1. FeNi2Au (space group Cmcm): r2SCAN meta-GGA mean atomic volume 12.7 A^3/atom
2. Mn2Ca5SrAs2F10 (space group #166): r²SCAN+U mean atomic volume 16.4 A^3/atom